First-principles data

Calculations on MoCrCSi in R3m with SevenNet-l3i5 (machine-learned potential) yield a cell volume per atom of 12.0 Å^3/atom. With DFT (PBE), we obtain for Ga3Ge in Pm-3m (remark: doubtful) a N(E) within ~0.2 eV of EF of 0.351 states/eV per atom and a Fermi velocity averaged over the Fermi surface of 11.60 10⁵ m/s. With HSE06@PBE, we obtain for Ga₂Al₇P₃As₆ in Cm (ε_[100] = -3%, uniaxial) a calculated Eg^dir of 2.399 eV. With DFT (PBEsol), we obtain for RuLaSi in P4/nmm (biaxially strained by -1.5% in the (001) plane) a strain perpendicular to the (001) plane of 1.278 %.